{"formula": "LaAuCdAs2", "sg": "P3m1", "xc": "r2SCAN meta-GGA", "mean density of states in a window of roughly ±0.2 eV centred on EF [states/eV per atom]": 0.026, "G_VRH [GPa]": 15.06, "Young's modulus E in the Hill approximation [GPa]": 41.05, "elastic constant C11 [GPa]": 129.4, "elastic constant C12 [GPa]": 42.01, "elastic constant C13 [GPa]": 16.42}
{"formula": "HfIrCuIn", "sg": "F-43m", "xc": "WC", "mean density of states in a window of roughly ±0.2 eV centred on EF [states/eV per atom]": 0.589, "average band velocity magnitude at EF [10⁵ m/s]": 4.469}